First-principles data

At the HSE level, Y2MnSi2 [No. 12] shows a near-Fermi-level density of states (DOS, window half-width ≈ 0.4 eV) of 0.278 states/eV per atom and a maximum local spin moment of 3.712 Bohr magnetons.